Simulation summary

* amorphous SiO2 with 4.1 OH per nm², tetrakis(dimethylamido)hafnium adsorbed on a full inhibitor layer of methanesulfonic acid (bound by MeSO3H + OH* → CH3SO3* + H2O; 3.4 per nm²), less one molecule per cell,, 1.45 nm² cell, gas at 10 Pa: transition-state theory on optB88-vdW//r2SCAN+rVV10 (remark: not checked against measurements; one patch of a glass that a learned potential made; the slab has a lower form; with estimated vibrations) log10 of the equilibrium fractional coverage of the molecular (non-dissociated) precursor state at 250 °C, ignoring its reactions -10.1
* clean (100)-oriented TiN surface, tricarbonyl(trimethylenemethane)ruthenium adsorbed on a full inhibitor layer of aniline (bound by aniline → C6H6N* + ½ H2; 4.5 per nm²), less one molecule per cell,, 1.78 nm² surface unit cell, gas-phase pressure of 10 Pa: transition-state theory on optB88-vdW//r2SCAN+rVV10 (remark: not checked against measurements; with estimated vibrations) log10 of the equilibrium fractional coverage of the molecular (non-dissociated) precursor state at 250 °C, ignoring its reactions -9.6